Within r²SCAN+rVV10, trigonal SnS2(0001)/cubic Xe(111) is found to have an interfacial work of separation of 0.140 J m⁻², a shortest interfacial contact distance of 3.89 Å and an interface dipole potential of 0.0665 eV.
Ti6Ga2O (space group Fm-3m) was studied in r²SCAN, where its density equals 5.55 g cm⁻³, its E_compound − E_competing phases equals 27 meV/atom and its cohesive energy equals 5.02 eV per atom.
Within r²SCAN+rVV10, cubic Rb2TeCl6(110)/cubic MgTe2(110), coincidence cell 2 is found to have an interfacial work of separation of 0.226 J m⁻², a shortest interfacial contact distance of 2.67 Å and an interface dipole potential of -1.30 eV.
body-centered cubic Nb(110)/rhombohedral MoS2(0001) was studied in r²SCAN+rVV10 with HSE06 band edges (remark: this method failed a lab check: a barrier's change between two metals on one substrate), where its n-type SBH equals 0.626 eV and its p-type SBH equals 0.785 eV.
Within r²SCAN+rVV10, cubic ScSe(100)/orthorhombic Sb2S3(100) (remark: this method failed a lab check: work of separation) is found to have an interfacial work of separation of 0.911 J m⁻².
Within r²SCAN+rVV10, cubic NiAl(110)/monoclinic Cu6Sn5(100) is found to have an interfacial work of separation of 2.15 J m⁻², a shortest interfacial contact distance of 2.39 Å and a contact potential difference Φ(NiAl) − Φ(Cu6Sn5) of 0.356 eV.
Within HSE06, CdBeS2 (cadmium beryllium sulfide) (space group I-42d) is found to have a calculated minimum direct band gap of 3.52 eV and a calculated band-gap energy (incl. SOC) of 3.51 eV.
Within r²SCAN+rVV10 with HSE06 band edges, tetragonal CoSn2(100)/hexagonal AlN(0001)A (remark: this method failed a lab check: a barrier's change between two metals on one substrate) is found to have an n-type SBH of 2.48 eV and a p-type SBH of 3.16 eV.